DFT results

EuSiF (R-3m) by a learned potential, on slabs that it relaxed and DFT didn't => mean surface energy of the equilibrium shape, from slabs that a learned potential relaxed and DFT didn't 0.64 J/m², share of the equilibrium shape on its main form of face, from slabs that a learned potential relaxed and DFT didn't 35 %, flatness of the equilibrium shape, from slabs that a learned potential relaxed and DFT didn't 1.46, elongation of the equilibrium shape, from slabs that a learned potential relaxed and DFT didn't 1, sphericity of the equilibrium shape, from slabs that a learned potential relaxed and DFT didn't 0.90